First-principles data

Zr3Ti2TaN6 (C2/m), (010) surface, 9.4 Å film
functional: HSE06
remark: doubtful: it includes the strain energy of another functional's geometry
γ_surf: 2.5 J/m²

tetragonal titanium nickel silicide (TiNi2Si2) (I4/mmm), neutral Ti_Si center, periodic cell with 25 atoms
functional: PBEsol
D(E) averaged from about 0.4 eV below to about 0.4 eV above E_F: 0.687 states/eV per atom

Cd4HgTe5 (Cm), (010) surface, 6.9 Å film
functional: PBEsol
E_vac − E_VBM: 5.2 eV

rhombohedral iron cobalt germanide (Fe2Co2Ge) (R-3m)
functional: PBEsol
min. optical phonon freq. at Γ (imag. as negative): 189.0 cm^-1

monoclinic cadmium mercury zinc telluride (Cd2Hg4ZnTe7) (Cm)
functional: r2SCAN
unit-cell edge length a: 7.960 Å
b: 4.595 Å
unit cell dimension c: 26.48 Å

BaCa2Br6 (P-31m), (11-20) surface, 7.4 Å film
functional: WC
E_vac − E_CBM: 2.4 eV

tetragonal Co-Pt-Zn compound Co4Pt5Zn (P4/mmm), (110) face, d_slab = 5.7 Å
functional: PBEsol
magnetic moment per atom: 1.0 μB per atom

trigonal CsTiO6I (P312), (11-20) face, d_slab = 10.4 Å
functional: r2SCAN+D3(BJ)
computed electronic band gap: 2.6 eV

trigonal SiBi4Te7 (P-3m1), Sb_Bi center (site 1 of 2), 1 in every 16 substituted
functional: HSE06
computed maximum gap around the Fermi energy: 0.906 eV
computed energy of the lowest unoccupied state relative to the highest occupied state: 0.906 eV

orthorhombic Ag-Cu-Ga compound AgCu6Ga (Amm2)
functional: PET-MAD-S 1.6 (machine-learned potential)
cell volume per atom: 13 Å³ per atom

rhombohedral nickel copper fluoride (NiCuF6) (R-3), (11-20) face, d_slab = 4.9 Å
functional: r2SCAN+rVV10
remark: doubtful: it includes the strain energy of another functional's geometry
γ_surf: 0.9 J/m²

orthorhombic In3Ga3PSb5 (Pmm2), neutral V_In center (next to 4 Sb), periodic cell with 24 atoms
functional: TASK
D(E) averaged from about 0.4 eV below to about 0.4 eV above E_F: 0.305 states/eV per atom

Ca-Pt-Al compound CaPtAl2, (11-20)-cut slab, film thickness ~9 Å, plane indexed on the ordered lattice, Ga replacing the outermost Al atoms
functional: HSE06
electron work function: 3.9 eV

Hf6AlAs2 (P-62m), (10-10) surface, 18.8 Å film
functional: TM
electron work function: 3.8 eV

AgAl3 (P4/nmm), (110) surface, 10.2 Å film
functional: HSE06
remark: doubtful: it includes the strain energy of another functional's geometry
γ_surf: 1.0 J/m²

rhombohedral Sn2SSe3 (R-3m), nanosheet, 2 ML
functional: rev-vdW-DF2
E_vac − E_CBM: 5.8 eV